First-principles data

Calculations on the GeH(SiH3)(OH)-H + H2O2 reaction (aqueous Ge-H oxidation, cluster model of SiGe) (etchant conc. 1 M, single-step oxidation, 3 added explicit H₂O) with ωB97M-V/SMD//B3LYP-D4 (remark: this method missed its lab check; probably too high, as this functional overestimates saddles with a long O-O bond) yield a Gibbs free energy of activation relative to the separated reactants at 25 °C (Ge–O and H–O forming, Ge–H and O–O breaking, 4 H transferred) of 162.2 kJ/mol.

With PBEsol ΔSCF on r²SCAN+rVV10 geometries, we obtain for an N atom (bonded to 2 C and Si, and to Ru of the surface; one of 2 alike) of intact adsorbed SiH(NMe2)3 on clean RuAl(110) (surface coverage 1.00 nm⁻²) (remark: its lab check passed, but had no case like this; at best metastable, as a reacted form is lower; the hole is probably overscreened in this small cell) a N 1s core-electron binding energy (CEBE) from EF on a scale anchored to one measured line of 399.82 eV.

Calculations on B-doped 3C-SiC (F-43m) with 6.25% of the C sites substituted (3.0×10²¹ cm⁻³) (neutral dopants in a periodic supercell, undoped r2SCAN lattice parameters, without SOC) with DFT-r2SCAN (remark: not checked against measurements) yield a free-hole density normalized to the dopant density (p/N_dop) of 1.

With transition-state theory on optB88-vdW//r²SCAN+rVV10, we obtain for H2 adsorbed on amorphous Ta2O5 (4.7 OH/nm²) after dissociative adsorption of MoCl5 to MoCl4* and Cl* (one surface O transferred to Mo in the relaxed product) (A = 1.27 nm², P = 10 Pa) (remark: not checked against measurements; one patch of a glass that a learned potential made; the precursor's own reaction is doubtful; the reference surface relaxed to a lower form; the slab has a lower form) a log₁₀ of the equilibrium fractional surface coverage of the undissociated molecule at 250 °C, reactions excluded of -7.0.

Calculations on one Ag atom on free-standing monolayer h-BN with a single B vacancy, at 4% biaxial tension with HSE06+rVV10 on r²SCAN+rVV10 geometries (remark: the same calculation in r2SCAN+rVV10 missed its lab check) yield an E_ads at the most favorable site, referenced to the isolated atom, positive for binding of 3.79 eV, a transition-state energy relative to the isolated atom, for passage through the sheet of -2.63 eV, an energy of the lowest-energy site referenced to the adatom on the pristine sheet of -3.60 eV and an energy of the penetration transition state referenced to the adatom on the pristine sheet of -2.43 eV.

With ωB97M-V//ωB97X-D3(BJ), we obtain for gaseous Rh(SiH3)(CO) (name: carbonyl(silyl)rhodium) a ground-state 2S + 1 value of 1.

Calculations on an O vacancy holding two H (charge +1; as H2; the missing O was bonded to 2 In and 1 Ga; nearest metals In at 2.1 Å, Ga at 2.3 Å, In at 3.0 Å, Ga at 3.7 Å and Ga at 3.8 Å) in amorphous InGaZnO4 with DFT-r2SCAN (remark: not checked against measurements; a learned potential made the glass; it may ionize in a larger cell; this form is never the stable one in HSE06) yield a root-mean-square width of the entire electron spin resonance spectrum arising from indium, gallium and hydrogen hyperfine interactions of 604.1 mT, a root-mean-square width of the entire electron spin resonance spectrum arising from indium, gallium and hydrogen hyperfine interactions (neglecting the nucleus that broadens it most) of 30.6 mT and a spin participation number divided by the number of atoms in the cell (N ≈ 170) of 0.035.

With optB86b-vdW, we obtain for a bilayer of GaSe-type In2SSe (S-In-In-Se from the bottom) on InSe in AbbA AbbA stacking (sites labeled bottom to top, uppercase for anions and lowercase for cations, strained to the same lattice parameter) (remark: not checked against measurements; sensitive to the choice of valence shells) a stacking energy relative to AbbA BccB of 95.30 meV per unit cell and an interlayer distance between facing atomic planes of 3.725 Å.

With LDA on r²SCAN+rVV10 geometries, we obtain for an orthorhombic (Pca2_1) Hf0.5Zr0.5O2(001) ferroelectric capacitor with Ti-terminated TiB2(0001) electrodes at zero bias (monodomain ordered-alloy ferroelectric 8 cation layers thick, AlB2-type TiB2 constrained to its in-plane lattice, abrupt interfaces, polarization with respect to Fm-3m fluorite) (remark: the same calculation in r2SCAN+rVV10 missed its lab check; a band edge is near the Fermi level in r2SCAN+rVV10, so carriers may spill into the film; includes any change in the interface's bonding) an n-type SBH difference between polarization states (away from minus toward the electrode) of 0.43 eV.

With RPBE ΔSCF on r²SCAN+rVV10 geometries, we obtain for a surface W atom (bonded to 10 W, and to N of the adsorbate; 0.1 Å above the adsorbate-free surface's top heavy atom) beside intact adsorbed pyridine on bare W(110) (coverage 0.88 per nm²) (remark: its lab check passed, but had no case like this) a W 4f7/2 core-electron binding energy (CEBE) from EF on a scale anchored to one measured line of 31.44 eV and a ΔEB(W 4f7/2) relative to the substrate line of 0.05 eV.

Calculations on vanadium (V, which isn't a vacancy) on Sn's site in α-SnO (P4/nmm) (with the pure elements as reservoirs) with rev-vdW-DF2 with HSE06 band edges (remark: an unsure finite-size correction; not checked against measurements) yield a formation energy with the Fermi level at midgap of 0.04 eV and a favored charge state for the Fermi level at the gap center of 1 e.

Calculations on wurtzite-structure ZnO ((0001) film, εxx = εyy = -1%) with DFT-r2SCAN (remark: not checked against measurements) yield a thickness-mode electromechanical coupling coefficient kt² of 6.1 %.